DFT results

ThNCl (P4/nmm, No. 129) by r2SCAN+D4 => static dielectric constant ε0 21.7
Li₂SrMgSb₂ (P3m1, No. 156) by DFT (r2SCAN) => static dielectric constant ε0 17.1